* amorphous InGaZnO4, O atom (bonded to 2 Ga and 1 Zn; to 1 In, 1 Ga and 1 Zn without the defect; 3.66 Å from the defect) at an O vacancy holding two H (charge 0; as one H on metal and a hydroxyl; the missing O was bonded to 3 In; nearest metals In at 2.0 Å, In at 2.1 Å, In at 2.3 Å, Zn at 3.0 Å and Zn at 3.2 Å): HSE06 on r2SCAN geometries (remark: such values missed their lab check; a learned potential made the glass; it may ionize in a larger cell; includes a lasting rearrangement of the glass) NQCC C_Q for ¹⁷O 4.90 MHz
* bare Ru(0001) versus methylated amorphous SiO2 (a model of SiOCH), with 2.8 Si-CH3 and 1.4 OH per nm², initial uptake of dicarbonyl(cyclopentadienyl)(ethyl)ruthenium after the inhibitor bis(dimethylamino)dimethylsilane (100 Pa; a layer with a one-molecule gap in each cell wherever it stays, which leaves SiOCH with none), precursor at 10 Pa: transition-state theory on optB88-vdW//r2SCAN+rVV10 (no better than guessing on published processes) (remark: r2SCAN+rVV10 missed its lab check on sticking probabilities; first steps on ideal surfaces, not a film's selectivity; one patch of a glass that a learned potential made; the slab may have a lower form; this approach missed its lab check on selectivity; uptake on Ru(0001) may be too high) orders of magnitude by which uptake on Ru(0001) is faster than on SiOCH at 150 °C 11.5, orders of magnitude by which uptake on Ru(0001) is faster than on SiOCH at 250 °C 9.4, orders of magnitude by which uptake on Ru(0001) is faster than on SiOCH at 350 °C 8.1
* amorphous oxide with a metal composition of In:Ga:Zn = 2:1:3, O atom (of a hydroxyl; neighbours Zn at 2.03 Å (which has 3 O), Zn at 2.08 Å (5 O), Zn at 2.09 Å (4 O), Zn at 2.20 Å (5 O); H at 1.059 Å; 1.06 Å from the defect) at interstitial H (charge -1; as a hydroxyl; nearest metals Zn at 2.3 Å, Zn at 2.4 Å, Zn at 2.5 Å, In at 2.5 Å and Zn at 2.7 Å): LAK ΔSCF on r2SCAN geometries (remark: a learned potential made the glass; it may ionize in a larger cell; metals trap two of the electrons, and in HSE06 such forms are almost never as stable as charge +1; includes a lasting rearrangement of the glass; without the cell's charged background, about 0.2 eV higher per unit of positive charge) core-electron binding energy shift ΔCEBE of O 1s from the O mean in the defect-free film -0.04 eV
* unsupported 5-cation-layer HfO2 (101) slab cleaved from the tetragonal P42/nmc phase, Miller indices referred to a 3.6 × 3.6 × 5.2 Å cell, 1 H2O adsorbed per 45 Å² surface cell on each side: one-shot HSE06 on r2SCAN+rVV10 orbitals and geometries (remark: not checked against measurements; sensitive to the arrangement of H; the k-mesh can miss a band edge) ionisation potential averaged over the two faces 7.72 eV, E_vac − E_CBM averaged over both faces 1.54 eV, calculated band gap (counting any surface states) 6.18 eV
* an isolated pair of neutral Co and Mo atoms, lowest electronic state found, head-on collision, by centre-of-mass energy: scalar-relativistic r2SCAN (remark: not checked against measurements) minimum interatomic separation R_min in a collision at 300 eV 0.798 Å, minimum interatomic separation R_min in a collision at 1000 eV 0.599 Å, minimum interatomic separation R_min in a collision at 3000 eV 0.420 Å
* amorphous In-Ga-Zn oxide (In:Ga:Zn = 3:1:2), O atom (neighbours Ga at 1.83 Å (which has 5 O), In at 2.09 Å (5 O), In at 2.10 Å (5 O); 3.17 Å from the defect) at an O vacancy holding one H (charge +1; as H on metal; the missing O was bonded to 4 In; nearest metals In at 2.0 Å, In at 2.3 Å, In at 2.4 Å, In at 2.4 Å and In at 3.4 Å): r²SCAN (remark: not checked against measurements; a learned potential made the glass; the structure isn't a minimum in HSE06; includes a lasting rearrangement of the glass; without the cell's charged background, about 0.2 eV higher per unit of positive charge; with the core hole its sign may differ) initial-state O 1s binding energy relative to the average for oxygen in the defect-free film -0.29 eV, initial-state oxygen 1s core-electron binding energy minus that of the same atom without the defect -0.38 eV
* hafnon (hafnium silicate), O-site vacancy, spin state with total moment 0 μB for defect charge -2 and 1 μB for defect charge -3: r²SCAN (remark: the spin is unsure; a lower electronic state was found; such values missed their lab check) emission linewidth at 0 K for hole capture by the -3 charge state 0.54 eV
* alpha-titanium silicon carbide: r²SCAN (remark: not checked against measurements) product of bulk resistivity and electron mean free path for current along a, with constant mean free path 15.4 ×10⁻¹⁶ Ω m², ρ₀λ product along c (constant mean free path approximation) 14.3 ×10⁻¹⁶ Ω m², product of bulk resistivity and electron mean free path, averaged over current directions, with constant mean free path 15.0 ×10⁻¹⁶ Ω m²
* Si2H6 adsorbed on Si-terminated C49-TiSi2(021) (axes a < c < b): detailed balance with unit sticking on rev-vdW-DF2 (remark: this method missed its lab check on binding energies) log₁₀ of the desorption rate coefficient in s⁻¹ at 200 °C 12.4, log₁₀ of the desorption rate coefficient in s⁻¹ at 300 °C 12.9, log₁₀ of the desorption rate coefficient in s⁻¹ at 400 °C 13.2
* calcium rhodium silicide (CaRh2Si2) (I4/mmm, No. 139), r²SCAN geometry: LAK + Boltzmann transport with a constant mean free path (remark: the same calculation in r2SCAN missed its lab check; the mean Hall coefficient's sign depends on the scattering that is assumed) low-field ordinary Hall constant at 295 K for a field applied along the a direction (positive if hole-like) 2.02 ×10⁻¹⁰ m³/C, low-field ordinary RH (295 K, H ∥ c) -2.50 ×10⁻¹⁰ m³/C, orientationally averaged weak-field ordinary Hall coefficient at 295 K 0.515 ×10⁻¹⁰ m³/C
* first transition state in the aqueous cleavage of the Si-Si bond of Si(SiH3)2(OH)-SiH3 (a cluster model of silicon) by F⁻, 4 further explicit waters, etchant at 1 mol/L, associative path; at this point: Si-F forms: B3LYP-D4/C-PCM interatomic distance r(Si-Si) for the bond to the departing group 2.342 Å, imaginary frequency (absolute value) 66 cm⁻¹, bond-forming Si–F distance 2.298 Å, attack angle relative to the bond to the leaving group 76 °
* surface reaction CCCCC_ads → CCCC_ads + C_ads at the Al-terminated (110) surface of Al3Ti: r2SCAN+rVV10//rev-vdW-DF2 (remark: the same calculation in rev-vdW-DF2 missed its lab check) activation energy (Ea) relative to the adsorbed reactant state 1.19 eV
* 0.25 ML O(hcp)/Ru(0001)-(2×2), N atom (bonded to 2 C and Sn, and to Ru of the surface; one of 2 alike) of intact adsorbed Sn(NMe2)4, surface coverage 0.99 nm⁻²: PBEsol ΔSCF on r2SCAN+rVV10 geometries (remark: not checked against measurements; at best metastable, as a reacted form is lower; a bond of the surface opens) N 1s core-level shift (CLS) from N bonded to 2 C and one Sn in the isolated Sn(NMe2)4 molecule, aligned to the vacuum level by adding the adsorbate-free slab's work function -0.65 eV
* Al (aluminum) (Fm-3m, No. 225), freestanding 1.15-nm-thick (111)-oriented thin film, 5 layers of atoms, upper face decorated with ordered hydrogen adatoms (7.3 nm⁻²), J ∥ [1-21], T = 300 K: r²SCAN (remark: not checked against measurements; the adsorbed layer is unstable against desorbing as molecules) ballistic conductance per width G/W at -0.2 eV relative to the Fermi level 14.9 G₀/nm, ballistic conductance per width G/W at -0.1 eV relative to the Fermi level 15.1 G₀/nm, ballistic conductance per width G/W at +0.1 eV relative to the Fermi level 14.5 G₀/nm, ballistic conductance per width G/W at +0.2 eV relative to the Fermi level 14.4 G₀/nm
* bulk HfF4 (C2/c), etch reaction HfF4(s) + HBr(g) → HfF3Br(g) + HF(g): RPBE//r2SCAN+rVV10 (remark: only r2SCAN+rVV10 has a lab check's verdict) energy change of the overall reaction per etched atom 0.70 eV
* HF adsorbed on β-Si3N4(10-10) with 4.5 NH2 and 4.5 NH per nm², coverage 0.76 per nm², intact: r2SCAN+rVV10 Q_Bader(adsorbate), net -0.13 e, VL shift upon adsorption 0.10 eV
* ZnCl2 on C-type (bixbyite) In2O3(111) after fluorination to 10.1 F per square nanometre, not dissociated, surface concentration 0.56E14 cm-2: rev-vdW-DF2//r2SCAN+rVV10 (remark: not checked against measurements; one of several forms of this termination) adsorption energy E_ads (negative = exothermic) -1.58 eV
* unsupported 6-cation-layer HfO2 (101) slab cleaved from the tetragonal P42/nmc phase, indexed using lattice constants 3.6 × 3.6 × 5.2 Å, uncoated, 1 V_O and 2 Hf-site Lu per lateral cell of 45 Å², dopants confined to the second cation plane from the top: PBEsol on r2SCAN+rVV10 geometries (remark: the same calculation in r2SCAN+rVV10 missed its lab check; the doped film is only metastable; includes the doped film's leaving its phase with the dopants in the middle) segregation energy from the film's middle (negative if favorable) -0.169 eV per Lu
* clean Si0.5Ge0.5(001)-(2×1), reaction GeH4(g) → GeH3* + H* (dissociative adsorption) at the two atoms of one dimer (bare Si and bare Si), 2.46 nm² simulation cell: RPBE//r2SCAN+rVV10 (remark: not checked against measurements; one random arrangement of the alloy) adsorption energy before reaction (negative if bound) 0.03 eV, E(product) − E(separated reactants) -1.70 eV
* amorphous SiC:H dielectric whose H atomic fraction is 42% (represented by Si40C44H60), reaction Si-C + HF → Si-F + H-C of one molecule with one Si-C bond, lowest among the bonds of this kind examined: PBE0-D3(BJ) on r2SCAN+rVV10 geometries (remark: the same calculation in r2SCAN+rVV10 missed its lab check on reaction energies; the glass is a bond-switching model) E(product) − E(empty glass) − E(free molecule) -1.96 eV
* gas-phase reaction TaEt3 → TaEt2 + Et: a collision-limit estimate on PBE0-D3(BJ) (remark: not checked against measurements; a ground state's spin is unsure) log10(k∞,max/s⁻¹) at 200 °C -10.5, log10(k∞,max/s⁻¹) at 300 °C -5.3, log10(k∞,max/s⁻¹) at 400 °C -1.6
* an isolated pair of neutral K and Re atoms, lowest electronic state found, classical scattering by the repulsive part of the potential, by centre-of-mass energy: scalar-relativistic MP2 (remark: not checked against measurements; less sure, as one determinant describes the pair poorly) transport cross section at 100 eV 4.20 Å², transport cross section at 300 eV 2.63 Å², transport cross section at 1000 eV 1.44 Å²
* H-terminated 4H-SiC(0001) with bilayer steps, band of the C-H stretch of CH bonded to three Si (one mode per cell) at the reacting site before the step H* + H* → H2(g) (at an atom of a step's edge and the lower terrace's nearest (C-H and Si-H); with very narrow terraces), slab model with a cell area of 2.6 nm²: r2SCAN+rVV10 average bond length for the stretching mode 1.101 Å, longitudinal interatomic force constant (Cartesian IFC) of the bond 29.2 eV/Å²
* aqueous equilibrium [WO4]²⁻ + H3PO4 + H2O ⇌ [WO2(HPO4)(OH)2(H2O)]²⁻, ligand, in any protonation state: phosphate: PBE0-D3(BJ)/SMD//B3LYP-D4 with no outer waters (remark: not checked against measurements, and ωB97M-V/SMD's mean absolute error on binding constants is 8.1 log units) decadic logarithm of Keq at 25 °C 8.1
* K_i in amorphous Al2O3, electron chemical potential at midgap: r²SCAN (remark: not checked against measurements; a learned potential made the glass) preferred charge state 1 e
* the reaction NiO(EtCp)* → NiO* + (EtCp)* on Ni(111): r2SCAN+rVV10//rev-vdW-DF2 (remark: the same calculation in rev-vdW-DF2 missed its lab check; the saddle has no imaginary mode on a rigid slab; close to its periodic image, so may depend on the cell's size; DFT didn't follow the whole path) activation energy (Ea) relative to the adsorbed reactant state 0.77 eV
* hydroxylated α-Al2O3(0001), with 15.3 bridging OH per nm², after replacing 10.2 OH per nm² by F, removal of one surface atom as AlF3(g), 1.37 nm² cell: RPBE//r2SCAN+rVV10 (remark: not checked against measurements; an upper bound) minimum removal energy over the sites sampled, any ligands coming from the surface 2.34 eV
* pristine Ir(111), O atom (in Cl3OW; bonded to W, and to Ir of the surface) of reacted WOCl4 (split into Cl3OW (on Ir) and Cl (on Ir)), surface coverage 0.98 nm⁻²: PBEsol ΔSCF on r2SCAN+rVV10 geometries (remark: its lab check passed, but had no case like this; other products may be lower) O 1s core-level binding energy relative to EF (calibrated against one experimental peak) 530.50 eV
* an antiparallel bilayer of SnSe2 on HfSe2 midway between AbC AcB and AbC BaC stacking, sites lettered from the bottom, anions in capitals, strained to a common lattice: rev-vdW-DF2 (remark: not checked against measurements; sensitive to the choice of valence shells) E_tot − E_tot(AbC AcB stacking) 19.69 meV per unit cell, interlayer spacing d (between the facing atomic planes) 3.170 Å
* W (tungsten) (Im-3m, No. 229), Bi_W at the 1/2⟨111⟩ edge dislocation, dislocation with b = 1/2⟨111⟩ lying along ⟨112⟩ in the (110) slip plane, defect–image distance 7.7 Å along the line: RPBE on PBEsol geometries (remark: the same calculation in r2SCAN missed its lab check) defect–dislocation interaction energy, with attraction counted as positive 2.53 eV
* one Rh atom on free-standing monolayer 1H-WS2 with one W vacancy, where it lands: r2SCAN+rVV10 (remark: this method missed its lab check) atom–sheet distance, measured from the sheet's mid-plane 2.31 Å
* rutile-phase TiO2 with 1 substitutional Sn on the Ti sublattice per 8-formula-unit supercell, (110)-oriented film under 0% biaxial strain, space group C2/m, axes of the ideal rutile cell with a ≤ b, single domain, 0 K, constant strain: r2SCAN+rVV10 with PBEsol's Born charges and ε∞ (remark: this method missed its lab check; undoped rutile TiO2 comes out much too soft) smallest principal component of the static permittivity tensor 178, median eigenvalue of the static permittivity tensor εs 224, static relative permittivity εr (maximum principal value) 378